YAlO3 (space group R-3c) was studied in PBEsol, where its static k value equals 56.5. When YAlO3 (Pnma) is measured, the static permittivity is 15.7 (at 10 GHz). A sheet of 3R-MoSe2 (space group R3m) (1 layer) was studied in r2SCAN+rVV10 (remark: doubtful: it includes the strain energy of another functional's geometry), where its formation energy from the elements equals -0.68 eV atom⁻¹. The (0 1 0) face of ordered Hf$_{0.5}$Ti$_{0.5}$O$_2$ (space group P2$_1$2$_1$2) (d$_{slab}$ = 7.6 Å) was studied in HSE06, where its computed E$_{gap}$ equals 4.16 eV. In experiments on Hf0.5Ti0.5O2 (orthorhombic, Pbcn), the optical gap is 3.42 eV (film, annealed, indirect allowed transition, XPS Hf:Ti 0.38:0.62, optical absorption). Within WC, the (11$\bar{2}$0) face of ordered Ga$_{0.5}$Al$_{0.5}$N (space group R3m) (d$_{slab}$ = 9.5 Å) is found to have an E$_{vac}$ − E$_{VBM}$ of 5.75 eV.